Simulation summary

At the r2SCAN+rVV10 level, LaSeF [P63/mmc, No. 194] shows an electron density of states mass of 2.2 m_e, an effective density of conduction states at 300 K of 8e+19 per cm³, a distance to the next conduction band of 0.00 eV, a hole mass of 1.3 m_e, a hole density of states mass of 2.1 m_e and an effective density of valence states at 300 K of 7.9e+19 per cm³.

According to r2SCAN+U, LiPbWF8 [I-4, No. 82] has an electron mass (in the ab plane) of 2.2 m_e.

According to r2SCAN+rVV10, CsLiPtBr6 [P312] has a mean Bader charge (Cs) of 0.87 e, a mean Bader charge (Li) of 0.90 e, a mean Bader charge (Pt) of 0.70 e and a mean Bader charge (Br) of -0.41 e.

At the r2SCAN+rVV10 level, Ag2SbBr6 [Pnnm] shows a mean Bader charge (Ag) of 0.58 e, a mean Bader charge (Sb) of 1.48 e and a mean Bader charge (Br) of -0.44 e.

At the DFT (r2SCAN) level, Ca2GaNbO6 [C2/m, No. 12] shows a nearest neighbours (Ga–O) of 1.97 Å, a nearest neighbours (Nb–O) of 1.98 Å and a nearest neighbours (Ca–O) of 2.32 Å.

According to r2SCAN+rVV10, BaCe2ZnP4 [Cmcm, No. 63] has an electron density of states mass of 2.5 m_e, an effective density of conduction states at 300 K of 9.9e+19 per cm³, a distance to the next conduction band of 0.00 eV, a hole mass of 1.8 m_e, a hole density of states mass of 4.0 m_e and an effective density of valence states at 300 K of 2e+20 per cm³.

According to DFT (r2SCAN), Sc4Ir3 [R-3m, No. 166] has a states at Fermi level with spin-orbit coupling of 0.54 per eV per atom and a cohesive energy with spin-orbit coupling of 6.01 eV/atom.

At the r2SCAN+rVV10 level, TaPdTe5 [Cmcm, No. 63] shows a states at the Fermi level per eV per atom of its element (Pd 4d) of 0.16, a states at the Fermi level per eV per atom of its element (Ta 5d) of 0.20, a states at the Fermi level per eV per atom of its element (Te 5s) of 0.012 and a states at the Fermi level per eV per atom of its element (Te 5p) of 0.24.

At the DFT (r2SCAN) level, YPd5Al2 [I4/mmm, No. 139] shows a states at the Fermi level per eV per atom of its element (Y 4d) of 0.24, a states at the Fermi level per eV per atom of its element (Pd 4d) of 0.15 and a states at the Fermi level per eV per atom of its element (Al 3p) of 0.27.

At the DFT (r2SCAN) level, Sr2CaSbO6 [C2/m] shows a log moment slope with log volume of 0.19 and a hydrostatic bulk modulus of 110 GPa.

At the r2SCAN+rVV10 level, C6H11NO2 [P-1, No. 2] shows a bulk modulus of 17 GPa.

At the r2SCAN+U+rVV10 level, MnF4 [Cmce] shows an electron mass (along c) of 1.7 m_e and an electron mass (along a) of 1.7 m_e.

At the r2SCAN+U level, MnNb2O6 [Pbcn] shows a mean Bader basin volume (Mn) of 9.7 Å³, a mean Bader basin volume (Nb) of 9.3 Å³ and a mean Bader basin volume (O) of 13.0 Å³.

According to r2SCAN+U, K3CrO4 [Fmm2, No. 42] has an electron density of states mass of 7.3 m_e, an effective density of conduction states at 300 K of 4.9e+20 per cm³, a distance to the next conduction band of its spin of 0.85 eV, a hole mass of 13 m_e, a hole density of states mass of 11 m_e and an effective density of valence states at 300 K of 9.1e+20 per cm³.

According to r2SCAN+rVV10, ReH7C2O5 [P-1] has an electrons per atom (filled shells, Re 5d) of 3.9, a band centre from the valence band top (filled shells, Re 5d) of -4.26 eV, an electrons per atom (filled shells, H 1s) of 0.7, a band centre from the valence band top (filled shells, H 1s) of -5.05 eV, an electrons per atom (filled shells, C 2p) of 3.0 and a band centre from the valence band top (filled shells, C 2p) of -3.87 eV.

According to DFT (r2SCAN), Mg2MnPt9 [P4/mmm, No. 123] has a plasma frequency of 5.22 eV, a rms Fermi velocity of 4.39 ×10⁵ m/s, a resistivity times mean free path of 8.79 ×10⁻¹⁶ Ω m², a lowest plasma frequency of 4.57 eV, a highest plasma frequency of 5.52 eV and a resistivity times mean free path along best axis of 8.03 ×10⁻¹⁶ Ω m².

At the DFT (r2SCAN) level, PuGa6 [P4/nbm, No. 125] shows a mean Bader basin volume (Pu) of 22.6 Å³ and a mean Bader basin volume (Ga) of 18.8 Å³.

At the DFT (r2SCAN) level, MnFe2SnC [C2/m, No. 12] shows a field gradient Vzz (Sn) of 6.29 ×10²¹ V/m², a field gradient's asymmetry (Sn) of 0.52, a field gradient Vzz (C) of -0.22 ×10²¹ V/m² and a field gradient's asymmetry (C) of 0.16.

At the DFT (r2SCAN) level, Cu7Ag [C2/m] (remark: metallic, and in good metals electrons carry most of the heat) shows a bulk over shear modulus of 3.27, a longitudinal sound speed of 4.77 km/s, a transverse sound speed of 2.22 km/s, a mean sound speed of 2.51 km/s, a Debye temperature of 324 K and a minimum lattice thermal conductivity of 0.97 W/(m K).

According to DFT (r2SCAN), BaAuZnGa2 [I-4m2] has a resistivity times mean free path along worst axis of 18.4 ×10⁻¹⁶ Ω m².

According to r2SCAN+rVV10, SrHgRe2O8 [C2/m, No. 12] has a volume of 22.0 Å³ per atom.

According to r2SCAN+U, La3Al2VO9 [C2/m, No. 12] has an electron effective mass of 2.30 electron masses.

At the DFT (r2SCAN) level, Pr4O3Br4 [Pmm2, No. 25] (remark: 4f levels left out) shows a calculated least direct gap of 1.35 eV.

According to r2SCAN+rVV10, In2Te5 [C2/m, No. 12] has a band centre from the valence band top (filled shells, Te 5p) of -2.40 eV.